Calculated properties

Q: What does GGA-PBE give for WRuIr₂O₈ (P2/m, No. 10)?
A: The formation energy is -1.1 eV per atom.

Task: estimate the r²SCAN result for the (110) face of Ta₂GaAl (Pmmm, No. 47) (11.6 Å film) (remark: doubtful: it includes the strain energy of another functional's geometry).
Answer: surface energy 1.8 J/m²

Task: estimate the r²SCAN result for a neutral Pd vacancy in B2 MnPd (Pm-3m) (32-atom cell, Mn-rich).
Answer: formation energy 0.7 eV

Q: What does MACE-MPA-0 (machine-learned potential) give for the (11-20) surface of TaWMo (P3m1) (6.8 Å film)?
A: The surface energy is 3.0 J/m².

Task: estimate the GGA-PBE result for the (100) face of SnGe (Fmmm, No. 69) (5.5 Å film).
Answer: mean distance to the nearest neighbour 2.684 Å, distance between the film's outermost nuclei 2.776 Å and shortest distance between two atoms 2.525 Å

Task: estimate the PET-MAD-S 1.6 (machine-learned potential) result for a freestanding sheet of MoReS₄ (C2/m, No. 12) (1 layer) (remark: doubtful: it includes the strain energy of another functional's geometry).
Answer: formation energy -0.7 eV per atom

Task: estimate the HSE06@PBE result for a sheet of InS (P63/mmc) (2 layers).
Answer: theoretical smallest direct gap 2.131 eV
In experiments on bulk InS (β, orthorhombic), the smallest direct gap is 2.58 eV.

Q: What does DFT-LDA give for a (100)-oriented film of TaAl₃ (about 8 Å thick, with In for the outermost Al)?
A: The work function is 4.5 eV.

Q: What does GGA-PBEsol give for the V_Mg× defect in Mg₂HgSeTe₂ (I-4m2, No. 119) (under +2.4% of biaxial strain in the (001) plane (on the ordered crystal's own axes), 30-atom cell)?
A: The mean outward shift of the defect site's first shell of neighbours is -0.151 Å and the largest shift of a host atom is 0.384 Å.

Task: estimate the GGA-PBE result for Al₂AsBi (P3m1, No. 156).
Answer: lattice constant a 4.281 Å, lattice constant c 7.073 Å, density 4.997 g/cm³, mean distance to the nearest neighbour 2.567 Å and shortest distance between two atoms 2.499 Å

Q: What does r²SCAN give for the (110) face of Li₂VO₂F (C2/m, No. 12) (7.9 Å film)?
A: The ionization potential is 3.2 eV.

Task: estimate the PBEsol+D3 result for a freestanding sheet of Bi₂Sb₂Se₃Te₃ (C2/m, No. 12) (2 layers).
Answer: theoretical smallest direct gap 0.415 eV

Q: What does GGA-PBE give for NaSbO2 (C2/c)?
A: The mean distance from Sb to its 4 nearest neighbours is 2.115 Å.

Q: What does SevenNet-0 (machine-learned potential) give for LuSc₃Ga₂Al₂O₁₂ (R3, No. 146)?
A: The shear modulus (Hill average) is 78.43 GPa, the Young's modulus (Hill average) is 203.8 GPa, the elastic constant C11 is 317.8 GPa, the elastic constant C12 is 154.5 GPa, the elastic constant C13 is 98.76 GPa and the elastic constant C33 is 224.9 GPa.

Q: What does TPSS give for the (001) surface of PtPdSe2S2 (P21/c) (11.3 Å film)?
A: The ionization potential is 4.6 eV.

Q: What does HSE06@PBE give for Cs₂Pd₂PtSe₄ (Fmmm, No. 69)?
A: The theoretical band gap is 1.8 eV.

Q: What does DFT-LDA give for a freestanding sheet of Sb₆STe₈ (C2/m, No. 12) (1 layer)?
A: The ionization potential is 5.0 eV.

Q: What does PET-OMat-S+D3(BJ) (machine-learned potential) give for the V_In× defect (site 2 of 2) in ε-InSe (P-6m2, No. 187) (32-atom cell, Se-rich)?
A: The formation energy is 1.3 eV.

Q: What does GGA-PBEsol give for the Bi_Ti defect (site 1 of 2) in HfWTi₂O₈ (Pmm2, No. 25) (1 in 4) (remark: doubtful: the average over energy may be far from the value at the Fermi level itself, and can even change the other way)?
A: The density of states within about 0.4 eV of the Fermi level is 0.197 states/eV per atom.

Task: estimate the DFT-LDA result for the C_N defect (site 2 of 6) in Sc₂YInAl₂N₆ (P1, No. 1) (8.33% C).
Answer: net spin moment of the cell 1 μB and largest spin moment on one atom 0.555 μB

Task: estimate the revPBE result for a neutral Zr-on-Hf antisite in HfZrW4 (F-43m) (24-atom cell, from the pure elements) (remark: doubtful: it includes the strain energy of another functional's geometry).
Answer: formation energy 0.1 eV

Task: estimate the GGA-PBE result for InGaB₂N₄ (Pm, No. 6).
Answer: mean electron effective mass 0.35 electron masses

Task: estimate the r²SCAN result for a (100)-oriented film of HfTiGeSi₃ (about 9 Å thick (on the ordered crystal's own axes), with Pd for the outermost Ge).
Answer: density of states within about 0.2 eV of the Fermi level 0.491 states/eV per atom

Task: estimate the GGA-PBEsol result for the (100) face of KC (Immm, No. 71) (7.0 Å film).
Answer: electron affinity 0.9 eV

Q: What does MACE-MPA-0 (machine-learned potential) give for the Sn_Si defect (10-fold site) in CoNiSi₄ (R-3m, No. 166) (1 in 16)?
A: The substitution energy is 1.5 eV.

Task: estimate the HSE06@PBE result for the (010) face of RbAlO₂ (Pna2₁, No. 33) (11.9 Å film).
Answer: electron affinity 1.4 eV

Q: What does PBE+D3(BJ) give for a freestanding sheet of PbSn₃O₄ (Amm2, No. 38) (1 layer)?
A: The cleavage energy is 0.5 J/m².

Task: estimate the GGA-PBEsol result for BaSr2Zr2Nb2O12 (R3m) (remark: doubtful: the cell and its end members may not have kept one structure).
Answer: energy of mixing from Sr3Zr2Nb2O12 and Ba3Zr2Nb2O12 in the R-3m structure -1.266 meV/atom

Task: estimate the GGA-PBEsol result for Tl₂Ga₂TeSe₃ (Fmm2, No. 42).
Answer: density 7.159 g/cm³, mean distance to the nearest neighbour 2.667 Å, lattice constant a 6.478 Å, lattice constant b 11.54 Å, lattice constant c 11.33 Å and mean distance from Te to its 2 nearest neighbours 2.636 Å

Q: What does r²SCAN give for the (001) face of beta-MnB (6.1 Å film) (remark: doubtful)?
A: The work function is 4.6 eV.

Q: What does GGA-PBE give for the (110) face of GeSiO₄ (C222₁, No. 20) (10.2 Å film)?
A: The surface energy is 1.1 J/m².

Q: What does GGA-PBEsol give for a freestanding sheet of CrCl₃?
A: The electron affinity is 4.7 eV.